DFT results

At the r²SCAN+D3(BJ) level, a (11-20) slab of BaIrSbO6 (P312, #149) (8.0 Å thick film) shows a VBM depth below vacuum of 5.47 eV. According to vdW-DF-cx, the (010) surface of Hg2Zn3S4Se (Cm) (3.9 Å film) has a VBM depth below vacuum of 5.72 eV. According to HSE06@PBE, a (100) slab of rutile-type SiO2 (10.5 Å thick film) has a VBM depth below vacuum of 9.96 eV. In experiments on SiO2 (amorphous), the ionisation energy is 9.4 eV. According to LAK, a (110) slab of BeSiSb2 (I-42d, #122) (8.2 Å thick film) has a VBM depth below vacuum of 4.90 eV.